Pca2₁ HfO2 with 12.5% Ce on the cation sites, (001) thin film, in-plane biaxial strain 0%, one Hf28Ce4O64 quasirandom supercell, homogeneous ferroelectric switching along the Pbcm path in which O²⁻ penetrates the cation planes by r2SCAN+rVV10 (remark: this method missed its lab check; real films switch at far lower fields) => intrinsic coercive field from the path's steepest slope (forward) 16.2 MV/cm, intrinsic coercive field from the path's steepest slope (backward) 16.1 MV/cm
monoclinic HfO2 (P21/c), S on O's site next to S on O's site, charge +1, spin 1/2, on the O site with 3 Hf at a mean 2.08 Å and the O site with 3 Hf at a mean 2.08 Å, about C1 symmetry, nucleus: O with 4 Hf at 2.17 to 2.24 Å, 2.78 Å from the atom with the most spin by DD-PBE0 on HSE06 geometries (remark: this charge is never the stable one) => isotropic ¹⁷O hyperfine coupling a -18.6 MHz, axial ¹⁷O hyperfine coupling b (A∥ = a + 2b) -5.17 MHz, net spin on the atom (in its Voronoi cell) 0.036 electrons